Sr2Rh4ZnSn3 [P-4m2]; r2SCAN; electrons per atom (filled shells, Sn 5p) 2.9; band centre from the Fermi level (filled shells, Sn 5p) -3.05 eV
Sr3In9Al2 [Immm, #71]; r2SCAN; unscreened plasma energy of free electrons 4.73 eV; least unscreened plasma energy over polarisations 4.43 eV; lowest plasmon 11.21 eV; plasmonic quality −ε1/ε2 at 633 nm 0.27; sunlight absorbed by an opaque piece 30 %; daylight through a 10 nm film 16 %
La3Cu3Zn8 [Immm, #71]; r2SCAN; plasma frequency 3.51 eV; rms Fermi velocity 4.06 ×10⁵ m/s; resistivity times mean free path 17.4 ×10⁻¹⁶ Ω m²; lowest plasma frequency 2.84 eV; highest plasma frequency 4.26 eV; resistivity times mean free path along best axis 12.1 ×10⁻¹⁶ Ω m²
NaCu3MnS4 [P-43m, #215]; r2SCAN; unscreened plasma energy of free electrons 1.16 eV; lowest plasmon 17.73 eV; sunlight absorbed by an opaque piece 76 %; daylight through a 10 nm film 79 %; mean interband ε2 from 800 to 2500 nm 5.4
Ag2CuF6 [P2_1/c, #14]; HSE06; computed gap of one spin 5.25 eV
MnCu4 [I4/m]; r2SCAN; mean interband ε2 from 800 to 2500 nm 10
Ba5SrIn3 [P6_3/mcm, #193]; r2SCAN; field gradient Vzz (Sr) -2.02 ×10²¹ V/m²; field gradient's asymmetry (Sr) 0.00; quadrupole coupling size (Sr) 14.9 MHz; highest NQR line (Sr) 2.48 MHz; field gradient Vzz (In) -2.74 ×10²¹ V/m²; field gradient's asymmetry (In) 0.78
La3Rh2CuIn3 [P-62m, #189]; r2SCAN; plasma frequency 3.53 eV; rms Fermi velocity 4.23 ×10⁵ m/s; resistivity times mean free path 17.8 ×10⁻¹⁶ Ω m²; lowest plasma frequency 2.48 eV; highest plasma frequency 5.00 eV; resistivity times mean free path along best axis 9.06 ×10⁻¹⁶ Ω m²